Computed values

free-standing (0001) film of 4 cation layers cut from hexagonal (P-3m1) La2O3, indexed on a 3.9 × 3.9 × 6.1 Å cell, in-plane lattice relaxed, with areas as cut, bare by r2SCAN+rVV10 (remark: not checked against measurements) -> cation interlayer distance d_1,2, counted from the surface and averaged over the two sides of the slab 3.068 Å, cation interlayer distance d_2,3, counted from the surface and averaged over the two sides of the slab 3.166 Å